Calculated properties

rev-vdW-DF2 run on Si₂H₆(ads) → SiH₃SiH₂(ads) + H(ads) on MoSi₂(112) (tetragonal, Si termination, O precoverage 12.1 nm⁻²), 1.24 nm² cell (remark: not checked against measurements; the surface itself rearranges; the layer has a lower arrangement that the search missed; may include a further rebuilding of the surface) finished: reaction energy for separately adsorbed reactants and products = -0.21 eV
r2SCAN run on oxygen vacancy with incorporated chlorine near the interface between amorphous HfO₂ and the amorphous In₂O₃ beneath it, 0.6 Å into the amorphous In2O3 from interface 1 (remark: one site in one model; a lower structure may be missing; not checked against measurements) finished: passivation reaction energy at the midgap Fermi level of amorphous In₂O₃, chemical potential set by Cl₂ molecules (negative if exothermic) = -0.79 eV, reaction energy of passivation by HCl with release of 1/2 H₂, Fermi level at midgap of amorphous In₂O₃ (negative = exothermic) = 0.18 eV
HSE06 run on oxygen interstitial (O_i) in amorphous In-Zn oxide with In:Zn = 1:1, at a site where it rests at charge 0 as a peroxide ion, with O bonded to In at 2.19 Å, In at 2.23 Å, In at 2.30 Å, and O bonded to Zn at 1.99 Å, In at 2.27 Å (remark: a learned potential made the glass; not checked against measurements, and a related check on crystals missed; a single hole may be bound too weakly; one site in one model; includes a lasting rearrangement of the glass) finished: trap depth Ec − Et (0/-) = 0.31 eV, trap depth Ec − Et (-/2-) = 1.16 eV, trap level Et − Ev (0/-) = 1.56 eV, trap level Et − Ev (-/2-) = 0.71 eV
LDA run on Te-doped polar orthorhombic Hf₀.₅Zr₀.₅O₂ (Pca2₁) with Te on 12.5% of cation sites, stress-free, one quasi-random Hf14Zr14Te4O64 cell, single domain, axis 1 the long one and 3 along the polarization as counted from fluorite (remark: not checked against measurements) finished: d31 = -2.3 pm/V, d32 = -1.7 pm/V, d15 = -3.3 pm/V, d24 = 6.8 pm/V
LAK on r2SCAN geometries run on In-Ga-Zn oxide (amorphous, 4:1:1 metal atomic ratio), O atom (bonded to 2 In and 1 Zn; to 3 In and 1 Zn without the defect; 3.83 Å from the defect) at an O vacancy holding two H (charge +2; as one H on metal and a hydroxyl; the missing O was bonded to 3 In and 1 Ga; nearest metals In at 2.2 Å, In at 2.2 Å, In at 2.3 Å, Ga at 2.4 Å and In at 3.1 Å) (remark: such values missed their lab check; a learned potential made the glass) finished: NQCC C_Q for ¹⁷O = 3.64 MHz
ωB97M-V/SMD//B3LYP-D4 with no outer waters run on aqueous [MoF4(H2O)2]⁻, octahedral, quartet finished: E_HOMO = -7.294 eV, lowest virtual orbital energy εL (possibly a diffuse state) = 0.709 eV, implicit solvation energy = -422.3 kJ mol⁻¹, electric dipole moment μ (centre-of-mass origin) = 16.51 D
HSE06 run on phosphorus-substituted AlN in the wurtzite structure at an anion-site concentration of 4.17%, stress-free, Al48P2N46 cell, single domain (remark: the same calculation in r2SCAN+rVV10 missed its lab check) finished: d33 = 5.3 pm/V, d31 = -2.1 pm/V, d15 = -2.6 pm/V, effective d33,f of a film clamped by its substrate, along c = 4.14 pm/V
rev-vdW-DF2 run on elementary step CH₃CH(CH₃)OH* + * → CH₃CH(CH₂)OH* + H* on Mo(110) (remark: not checked against measurements) finished: reaction energy for separately adsorbed reactants and products = -0.52 eV